Calculated properties

When one H2O molecule on suspended single-layer hexagonal BN containing an 16-atom vacancy of four rings fused as in pyrene, with 10 edge atoms each passivated by a single H (the relaxed defect's two sides differ, and one is called the upper) is calculated with r2SCAN+rVV10 (remark: r2SCAN+rVV10 missed its lab check on the few such cases measured), the adsorption energy (in its physisorption well on the upper side, negative if bound) is -0.360 eV.
When one He atom on free-standing graphene with a divacancy whose 4 rim atoms each carry one H is calculated with HSE06-D3(BJ) on r2SCAN+rVV10 geometries (remark: r2SCAN+rVV10 missed its lab check on the few such cases measured), the adsorption energy (in its physisorption well, negative if bound) is -0.023 eV.
When the reaction As4(g) → As4* (adsorption of a growth species) on clean (111)B surface of GaAs with 2×2 reconstruction (1.66 nm² cell) is calculated with rev-vdW-DF2//r2SCAN+rVV10 (remark: not checked against measurements), the adsorption energy (negative if bound) is -0.53 eV.
We ran ωB97M-V//r2SCAN+rVV10 on the reaction Sb2(g) → Sb2* (adsorption of a growth species) on clean InP (111)A substrate with the (2×2) surface structure (1.80 nm² cell) (remark: not checked against measurements; its electronic state is in doubt) and found that its adsorption energy (negative if bound) is -1.91 eV.